Calculated properties

When a Tiᵢ center in Al₇BN₈ (Cm, No. 8) (atomically ordered alloy) is calculated with r²SCAN, the nearest-neighbour distance dNN of Ti (neighbour: N), charge +4 is 1.79 Å, the nearest-neighbour distance dNN of Ti (neighbour: B), charge 0 is 1.90 Å, the nearest-neighbour distance dNN of Ti (neighbour: B), charge -1 is 1.87 Å and the nearest-neighbour distance dNN of Ti (neighbour: B), charge -2 is 1.86 Å.